{"formula": "ErSCl", "sg": "Pmmn", "case": "sheet, 1 ML", "xc": "rVV10", "ionization potential [eV]": 6.8}